{"formula": "amorphous In-Ga-Zn oxide (In:Ga:Zn = 1:4:1)", "case": "Ga atom (neighbours O at 1.80, 1.84, 1.88 and 1.90 Å; nearest metal Ga at 2.87 Å; 1.88 Å from the defect) at an O vacancy (charge +2; the missing O was bonded to 2 Ga and 1 Zn; nearest metals Ga at 1.9 Å, Zn at 2.1 Å, Ga at 2.6 Å, Ga at 3.4 Å and Ga at 3.4 Å)", "xc": "HSE06 ΔSCF on r²SCAN geometries", "remark": "not checked against measurements; a learned potential made the glass; includes a lasting rearrangement of the glass; without the cell's charged background, about 0.2 eV higher per unit of positive charge", "Ga 2p core-level shift (CLS) from the mean Ga binding energy in the pristine film [eV]": 0.40}